Calculated properties

At the r2SCAN+rVV10 level, a free-standing (110) film of 2 cation layers cut from α-PbO2-type (Pbcn) TiO2 (indexed on a 4.5 × 5.5 × 4.9 Å cell, bare) (remark: not checked against measurements; these methods wrongly put other TiO2 phases below rutile) shows a total energy referenced to the bulk rutile structure (space group P42/mnm) of 639.2 meV per cation and an energy of the parent bulk crystal relative to bulk rutile (P42/mnm) of -26.6 meV per cation.